Calculated properties

Within r2SCAN, KNb2CTe2 (space group P-3m1) is found to have a magnetic moment per atom of 0.0 Bohr magnetons per atom.